Computed values

Crystal  Space group  Case  Theory  Remark  Result
copper manganese selenide (Cu₄MnSe₄)  I4̄2m, #121  (001) slab, 11.1-Å-thick slab  optPBE-vdW  -  density of states N(E) averaged over approximately E_F ± 0.2 eV 0.444 states/eV per atom; spin polarization around the Fermi energy 89.14 %; highest spin moment of any atom 3.342 Bohr magnetons
ThCr2Si2-type Rh₂BaAs₂ (101)  -  11.5-Å-thick slab  r2SCAN  -  density of states N(E) averaged over approximately E_F ± 0.2 eV 0.469 states/eV per atom
diiron carbide  -  (010)-oriented film, around 10 angstroms thick, outermost iron swapped out for manganese  PBEsol  -  density of states N(E) averaged over approximately E_F ± 0.2 eV 0.802 states/eV per atom; spin polarization around the Fermi energy -22.38 %
intermetallic W₃Cr₂ (110)  P4/mmm, #123  6.4-Å-thick slab  HSE06  -  density of states N(E) averaged over approximately E_F ± 0.2 eV 0.631 states/eV per atom
intermetallic Ru₂PtGa₃  -  (010)-oriented film, ~13 Å thick ({110} of the parent cubic lattice)  HSE06  doubtful  density of states N(E) averaged over approximately E_F ± 0.2 eV 0.239 states/eV per atom
intermetallic Ir₇Rh₃ (110)  C2/m, #12  11.0-Å-thick slab  PBEsol  -  density of states N(E) averaged over approximately E_F ± 0.2 eV 1.200 states/eV per atom
niobium nickel silicide (NbNiSi)  Pnma, #62  (001) slab, 14.0-Å-thick slab  SG4  -  density of states N(E) averaged over approximately E_F ± 0.2 eV 0.807 states/eV per atom
intermetallic Ir₃CuAl₄ (110)  P4/mmm, #123  6.3-Å-thick slab  r2SCAN  -  density of states N(E) averaged over approximately E_F ± 0.2 eV 0.461 states/eV per atom
FeNiZn2  P4/mmm  (110) surface, 5.5 Å film  r2SCAN  -  density of states N(E) averaged over approximately E_F ± 0.2 eV 0.602 states/eV per atom; spin polarization around the Fermi energy -33.95 %; highest spin moment of any atom 2.941 Bohr magnetons
CoPtNiAl  R3m  (11-20) surface, 5.4 Å film  HSE06  -  density of states N(E) averaged over approximately E_F ± 0.2 eV 0.261 states/eV per atom; spin polarization around the Fermi energy -3.04 %; highest spin moment of any atom 2.099 Bohr magnetons
ScZrRuFe  F-43m  -  r2SCAN  -  density of states N(E) averaged over approximately E_F ± 0.2 eV 0.492 states/eV per atom; avg. Fermi velocity v_F 5.622 10⁵ m/s
intermetallic Ti₆Ni₇ (101̄1)  R3̄m, #166  8.1-Å-thick slab  r2SCAN+rVV10  -  density of states N(E) averaged over approximately E_F ± 0.2 eV 1.079 states/eV per atom; spin polarization around the Fermi energy 10.65 %; highest spin moment of any atom 0.921 Bohr magnetons
intermetallic Ti₅Mo₃  P4/mmm, #123  -  LDA  -  density of states N(E) averaged over approximately E_F ± 0.2 eV 1.588 states/eV per atom
rutile MoO2  P42/mnm  (110) surface, 6.9 Å film  HSE06  -  density of states N(E) averaged over approximately E_F ± 0.2 eV 0.334 states/eV per atom
intermetallic AgZn₄ (001)  C2/m, #12  11.6-Å-thick slab  LDA  -  density of states N(E) averaged over approximately E_F ± 0.2 eV 0.261 states/eV per atom
MnAu3  P63/mmc  (0001) surface, 9.4 Å film  optPBE-vdW  not the ground state; doubtful  density of states N(E) averaged over approximately E_F ± 0.2 eV 0.621 states/eV per atom; spin polarization around the Fermi energy -36.91 %
MgZrPdCu  F-43m  (110) surface, 6.8 Å film  HSE06  doubtful  density of states N(E) averaged over approximately E_F ± 0.2 eV 0.442 states/eV per atom
BaScAs  P4/nmm  (101) surface, 7.9 Å film  r2SCAN+SOC  -  density of states N(E) averaged over approximately E_F ± 0.2 eV 1.124 states/eV per atom
barium ruthenium arsenide (BaRu₂As₂)  -  (101)-oriented film, about 8 Å thick, orientation given in the ordered crystal's axes, with phosphorus in place of the outermost arsenic  LDA  -  density of states N(E) averaged over approximately E_F ± 0.2 eV 0.808 states/eV per atom
intermetallic Y₃Pd₂ (100)  P4/mbm, #127  15.4-Å-thick slab  r2SCAN  -  density of states N(E) averaged over approximately E_F ± 0.2 eV 0.941 states/eV per atom
intermetallic Ti₂MoFe  P4/mmm, #123  -  LDA  -  density of states N(E) averaged over approximately E_F ± 0.2 eV 0.784 states/eV per atom; avg. Fermi velocity v_F 4.501 10⁵ m/s
TiPtSi2  Pmn21  (100) surface, 10.0 Å film  PBEsol  -  density of states N(E) averaged over approximately E_F ± 0.2 eV 0.518 states/eV per atom
SrRh2Zn  -  (11-20) film, about 11 Å thick (on the ordered crystal's own axes)  r2SCAN  -  density of states N(E) averaged over approximately E_F ± 0.2 eV 0.816 states/eV per atom
Mn2Fe2Co  Fmmm  (010) surface, 5.9 Å film  PBEsol  doubtful  density of states N(E) averaged over approximately E_F ± 0.2 eV 1.290 states/eV per atom; spin polarization around the Fermi energy 10.83 %; highest spin moment of any atom 2.806 Bohr magnetons
intermetallic Y₅Cu₄Al (110)  P4/mmm, #123  9.7-Å-thick slab  PBEsol  -  density of states N(E) averaged over approximately E_F ± 0.2 eV 0.856 states/eV per atom
intermetallic Hf₂CoAu (010)  P2₁/m, #11  4.2-Å-thick slab  PBEsol  -  density of states N(E) averaged over approximately E_F ± 0.2 eV 0.948 states/eV per atom
HfSbS4  C2/m  -  r2SCAN+rVV10  -  density of states N(E) averaged over approximately E_F ± 0.2 eV 0.290 states/eV per atom
intermetallic La₃Ag₂Zn  P4/mmm, #123  -  PBEsol  -  density of states N(E) averaged over approximately E_F ± 0.2 eV 1.040 states/eV per atom
VRu3Si2  P4/mmm  (110) surface, 8.2 Å film  rMS-RPBEl  -  density of states N(E) averaged over approximately E_F ± 0.2 eV 0.442 states/eV per atom; spin polarization around the Fermi energy 19.29 %
tungsten tin sulfide (WSnS₄)  Pmmn, #59  isolated sheet, 3-layer slab  vdW-DF3-opt1  -  density of states N(E) averaged over approximately E_F ± 0.2 eV 0.333 states/eV per atom
intermetallic IrCo (112̄0)  P6̄m2, #187  6.6-Å-thick slab  HSE06  -  density of states N(E) averaged over approximately E_F ± 0.2 eV 0.305 states/eV per atom; spin polarization around the Fermi energy 11.52 %; highest spin moment of any atom 2.355 Bohr magnetons
Fe3Co3Ni  I4mm  -  PBEsol  -  density of states N(E) averaged over approximately E_F ± 0.2 eV 0.977 states/eV per atom; spin polarization around the Fermi energy -44.57 %; G_Hill 77.67 GPa; E_Hill 207.3 GPa; single-crystal elastic constant C11 374.0 GPa; single-crystal elastic constant C12 82.06 GPa